| crystal | symmetry | case | theory | result |
|---|---|---|---|---|
| Cs3Na3Sb2 | P3m1 | - | HSE06 | calculated smallest direct gap 0.585 eV |
| monoclinic CCl₃F₃Ge | C2/m | - | DD-r2SCANH | calculated smallest direct gap 9.298 eV |
| orthorhombic C₁₆H₈Te₃ | P2₁2₁2₁ | - | PBE0-1/3 | calculated smallest direct gap 4.012 eV |
| orthorhombic zirconium silicate | Cmmm | - | PBE0 | calculated smallest direct gap 3.677 eV |
| tetragonal Be₂Mg₃SSe₄ | I4̄m2 | - | r2SCAN | calculated smallest direct gap 3.398 eV |
| trigonal Cd₂Al₂S₂Se₃ | P3̄m1 | constrained to the Mg₂Al₂S₂Se₃ lattice | HSE06+D3(BJ) | calculated smallest direct gap 1.875 eV; hole mass (harmonic mean over directions) 0.447 m_e |
| monoclinic CsInSe₃ | Cc | - | N12-SX | calculated smallest direct gap 2.698 eV |
| Pb7S5Se2 | R-3m | - | HSE06 | calculated smallest direct gap 0.829 eV |
| monoclinic ordered Cs₀.₅Rb₀.₂₅K₀.₂₅CdP | C2/m | (010) biaxial strain, ε = -1% | HSE06 | calculated smallest direct gap 1.013 eV |
| GeClI | Pnma | - | GW (G₀W₀@PBE) | calculated smallest direct gap 3.589 eV |
| RuN3O3I | P63mc | on the lattice of RuN3O3Br | mTASK | calculated smallest direct gap 1.523 eV |
| Bi2O2Se | I4/mmm | - | vdW-DF2 | calculated smallest direct gap 1.014 eV |
| rhombohedral Pb₃Mg₂Se₅ | R3̄m | - | HSE06 | calculated smallest direct gap 1.070 eV |
| Cs2AlGaS4 | C2 | - | LDA | calculated smallest direct gap 3.122 eV |
| C22H18Cl2N2Pd | P-1 | at 4 GPa | MN15 | calculated smallest direct gap 5.437 eV |
| triclinic GaBiV₂O₈ | P1̄ | constrained to the InGaV₂O₈ lattice | PBEsol | calculated smallest direct gap 1.412 eV |